an isolated pair of neutral Cl and Cd atoms (lowest electronic state found, relative to the separate atoms) was studied in scalar-relativistic PBE0 (remark: not checked against measurements), where its interaction energy (2.2 Å apart) equals -1.901 eV. vacant O site near the boundary between non-crystalline Al$_2$O$_3$ and non-crystalline InGaZnO$_4$ (6.4 Å into the amorphous InGaZnO4 from interface 1, total charge +1, reaction: H in the O vacancy → the vacancy + H on a nearby anion) was studied in HSE06 + transition-state theory with a kT/h prefactor (remark: one path at one site in one model; an end point may not be fully relaxed; may include a change elsewhere in the stack; the path dips below its start; not checked against measurements), where its log10 of the zero-point-corrected forward rate per second (at 125 °C) equals 1.7 and its log10 of the zero-point-corrected forward rate per second (at 400 °C) equals 6.5. the gas-phase reaction Li(OAc) → Li + OAc was studied in PBE0-D3(BJ), where its Li-O distance to the leaving ligand in the reactant equals 1.838 Å, its total Wiberg-Mayer bond order to the leaving ligand equals 0.25, its Bader charge on the leaving ligand in the reactant equals -0.92 e and its electronic dissociation energy to unrelaxed fragments equals 501 kJ/mol. Mo substituted at the W position in non-crystalline WSi$_2$ (mean over sites) was studied in PBEsol on r2SCAN geometries (remark: not checked against measurements; a learned potential made the glass), where its substitution energy (against bulk Mo and bulk W) equals -0.45 eV.